Simulation summary

* a-SiO₂ with an OH site density of 4.1 sites/nm², reaction O-H* + PH3 → O-PH2* + H2, 1.45 nm² cell, gas at 10 Pa: transition-state theory on HSE06-D3(BJ)//r²SCAN+rVV10 (remark: r2SCAN+rVV10 missed its lab check on sticking probabilities; one patch of a glass that a learned potential made; the slab has a lower form) Arrhenius Ea of the reaction from the adsorbed state at 250 °C 2.92 eV, log10(k/s⁻¹) from the adsorbed state at 250 °C -17.1, log10 of the backward rate constant (s⁻¹) at 250 °C -12.7, log10 of the reaction probability at 250 °C -27.6